Calculated properties

1. H_i near the o-Hf0.5Zr0.5O2(100)/a-SiO2 interface, 4.1 Å into the orthorhombic Hf0.5Zr0.5O2 from interface 1, bonded to 1 O at charge +1, bonded to 1 Hf + 1 Zr at charge -1: TASK (remark: one site in one model; shallow levels aren't counted) stable charge with the Fermi level at the VBM of orthorhombic Hf0.5Zr0.5O2 1 e, stable charge with the Fermi level at the CBM of orthorhombic Hf0.5Zr0.5O2 -1 e